Formula	Case	Functional	Bond length Cl-Mo [Å]	Height above the adsorbate-free surface's top heavy atom [Å]
bare GaAs(110)	Cl atom (bonded to Mo; one of 2 alike) of intact adsorbed MoO2Cl2, coverage 0.74 per nm²	r²SCAN+rVV10	2.35	2.9